compound, symmetry, case, theory, remark, energy of formation [eV/atom], expt.
IrO2, -, sheet, MACE-MPA-0 (machine-learned potential), doubtful: it includes the strain energy of another functional's geometry, -0.7, -
ordered Sc0.5Al0.5BN2, P3m1, 2 + 2 superlattice, PBEsol, -, -0.9, -
WN, P6_3/mmc, -, BLYP, doubtful: it includes the strain energy of another functional's geometry, -0.3, WN (phase not stated): formation enthalpy -24 kJ/mol
ordered In0.5Ga0.5Sb, P3m1, 3 + 3 superlattice, r2SCAN, -, -0.2, -
HfZrCN, P3m1, 2 + 2 superlattice, PET-MAD-S 1.6 (machine-learned potential), -, -1.4, -
TiNbRe2, C2/m, -, PBE, doubtful: it includes the strain energy of another functional's geometry, -0.3, -
ordered AlAs0.5P0.5, Pmmn, 2 + 2 superlattice, PET-OMAD-S (machine-learned potential), -, -0.3, -
TiNbCu2Al4, P-4m2, -, revPBE, -, -0.2, -